| formula | system | functional | electron affinity χ [eV] |
|---|---|---|---|
| SnS2 | sheet, two layers, parallel, S over Sn | DFT (LDA) | 5.72 |